Formula  Symmetry  Method  Result
K8Ni2Mo3O16  P1  r2SCAN+U  formation energy from the elements -1.90 eV per atom
ordered Cs0.75Li0.25Pb  Pmmn, No. 59  r2SCAN  density ρ 5.48 g/cm^3; atomization energy per atom 2.25 eV per atom